Simulation summary

Q: What does DD-PBE0 on HSE06 geometries give for a zinc-on-gallium substitution adjacent to an arsenic monovacancy in gallium monoarsenide (GaAs) (charge -1, spin 1/2, about Cs symmetry, nucleus: As with 4 Ga at 2.44 to 2.52 Å, 5.96 Å from the atom with the most spin, mean of 2 alike) (remark: this charge is never the stable one; the isotropic part lacks core polarization)?
A: The Fermi contact hyperfine constant of ⁷⁵As is 117 MHz and the axial component T of the As-75 hyperfine tensor (A∥ = a_iso + 2T) is 6.92 MHz.